Task: estimate the r2SCAN+rVV10 result for the reaction Si-O + H2 → Si-H + H-O of one molecule with one Si-O bond in amorphous-phase La₂Si₂O₇ (breaking one 1.64 Å bond picked to give a low-energy product, where the target Si has 4 bonds to O and the outgoing O has 1 to Si and 2 to La, the breaking one meeting the others at 96° and 108°) (remark: this method missed its lab check on reaction energies; a learned potential made the glass; other bonds change too; the search is unsure in glasses with a metal).
Answer: free energy of reaction (each gas at 1 bar, 25 °C) 0.88 eV, free energy of reaction (each gas at 1 bar, 400 °C) 1.33 eV and free energy of reaction (each gas at 1 bar, 900 °C) 1.93 eV